Calculated properties

Sr3Ir2Ga4 (C2/m); HSE06; density of states within about 0.2 eV of the Fermi level: 0.480 states/eV per atom